DFT results

According to PET-OMat-S (machine-learned potential), Pt5AlSi [P4/mmm] has a volume of 15 Å³ per atom.